With BLYP, we obtain for Lu4CTe3 [Cmmm] a density of states within about 0.2 eV of the Fermi level of 0.340 states/eV per atom. With HLE16, we obtain for orthorhombic C2N2Te [Cmce] a hole mass (harmonic mean over directions) of 1.813 m_e. With MACE-MPA-0+D3(BJ) (machine-learned potential), we obtain for triclinic C17H22B10 [P-1] (at 1.5 GPa) (remark: without LO-TO splitting) a highest zone-center phonon of 3154 cm-1. With SevenNet-l3i5 (machine-learned potential), we obtain for cubic MnRhTe [F-43m] a lowest optical phonon at the zone centre (negative if imaginary) of 141.3 cm⁻¹. Calculations on monoclinic Hf4Pt2In5 [P2/m] (-0.75% biaxial strain in the (001) plane) with PET-OMAD-S (machine-learned potential) yield an energy relative to the unstrained cell of 0.350 meV/atom and a mean in-plane stress, positive in tension of -0.366 GPa. Calculations on tetragonal Pr2Hf2O5S2 [I4/mmm] with mBEEF yield a largest spin moment on one atom of 1.910 μB. With LDA+U, we obtain for FeO4 [I-42m] an elastic constant C11 of 56.76 GPa, an elastic constant C12 of 7.79 GPa, an elastic constant C13 of 20.79 GPa, an elastic constant C33 of 62.30 GPa and an elastic constant C44 of 11.19 GPa. Calculations on La2CuSn6 [Amm2] (+2% biaxial strain in the (001) plane) with vdW-DF-C09 yield a theoretical band gap of 0.00 eV. Calculations on corundum-type V2O3 [R-3c] (+2.25% shear strain between [0001] and [11-20]) with DFT-PBEsol (remark: doubtful) yield an energy relative to the unstrained cell of 2.460 meV/atom and a shear stress of 3.717 GPa. With DFT (r2SCAN), we obtain for KBe4As2P [C2/m] a theoretical smallest direct gap of 1.339 eV. With DFT (r2SCAN), we obtain for tetragonal AgAu2InSb2 [P-4m2] a formation energy of -0.06 eV/atom. Calculations on monoclinic Lu6O3N2 [C2/m] (-1.5% biaxial strain in the (100) plane) with hybrid DFT (HSE06) yield a density of states within about 0.4 eV of the Fermi level of 0.277 states/eV per atom. Calculations on tetragonal Ba2MnZn2As2O2 [I4/mmm] (spins alternating (001) planes) with WC (remark: doubtful: it includes the strain energy of another functional's geometry) yield an energy relative to the ferromagnetic start of -5.36 meV per Mn atom. With hybrid DFT (HSE06), we obtain for orthorhombic ZrNbMo2Si2 [Pmn21] a formation energy of -0.69 eV/atom. Calculations on tetragonal vanadium(III) oxyfluoride [P41212] with r2SCAN+rVV10 yield a theoretical band gap of 0.38 eV. Calculations on tetragonal ordered Cr2Al0.5Ga0.5 [P4/nmm] with hybrid DFT (HSE06) yield a volume of 12.2 Å³/atom. Calculations on MgHfF6 [P-31c] with hybrid DFT (HSE06) yield a theoretical band gap of 10.12 eV. Calculations on tetragonal LaRu2GeSi [I4mm] (+1.5% biaxial strain in the (001) plane) with DFT-PBEsol yield a volume of 18.2 Å³/atom. With SOGGA, we obtain for hexagonal RbKNaP [P63mc] an elastic constant C13 of 10.20 GPa, an elastic constant C33 of 23.17 GPa, an elastic constant C44 of 10.32 GPa, a Poisson's ratio (Hill average) of 0.249, a longitudinal speed of sound in a polycrystal of 3.623 km/s and a transverse speed of sound in a polycrystal of 2.095 km/s. With PET-OMat-S (machine-learned potential), we obtain for orthorhombic Pd5ZnAl2 [Cmmm] a formation energy of -0.73 eV/atom. Calculations on monoclinic ordered NiSi0.25Ge0.75 [Pm] (+3% biaxial strain in the (010) plane) with DFT-PBEsol yield a density of states within about 0.2 eV of the Fermi level of 0.305 states/eV per atom and a mean in-plane stress, positive in tension of 2.848 GPa. With DFT (r2SCAN), we obtain for hexagonal KHfCl3 [P63/mmc] a volume of 25.8 Å³/atom. With DFT (r2SCAN), we obtain for orthorhombic FeCo3Ni2 [Cmmm] a formation energy of -0.04 eV/atom. With DFT-PBEsol, we obtain for tetragonal Pd2NiIn [P4/mmm] a magnetic moment of 0.13 μB/atom. With DFT (LDA), we obtain for a 2D slab of indium monofluoride an electron affinity of 3.11 eV. Calculations on monoclinic Co2NiCu2 [C2/m] (+1% uniaxial strain along [010]) with PBEsol+DMFT yield a largest lasting moment of a d shell in the paramagnet of 1.019 μB, a largest instantaneous moment of a d shell of 1.647 μB and a mass enhancement of the quasiparticles of 2.671. Calculations on rhombohedral ordered In0.4Ga0.6P0.8Sb0.2 [R3m] with SOGGA11-X yield a theoretical band gap of 1.93 eV. With DFT (r2SCAN), we obtain for hexagonal La3Zn4Si2 [P-62m] a density of states within about 0.2 eV of the Fermi level of 0.520 states/eV per atom, a shear modulus (Hill average) of 22.43 GPa, a Young's modulus (Hill average) of 60.49 GPa, an elastic constant C11 of 71.77 GPa, an elastic constant C12 of 58.77 GPa and an elastic constant C13 of 56.58 GPa. Calculations on monoclinic Na2LaYS4 [P2/m] with BLYP (remark: doubtful: it includes the strain energy of another functional's geometry) yield a formation energy of -2.07 eV/atom. With r2SCAN+D3(BJ), we obtain for BiInSe2Te [R-3m] a volume of 29.1 Å³/atom. Calculations on NbFe2Ni5 [I4/mmm] with PET-OMat-S (machine-learned potential) yield a bulk modulus of 174 GPa. With DFT-PBEsol, we obtain for tetragonal SnTiO3 [P4mm] a formation energy of -2.39 eV/atom.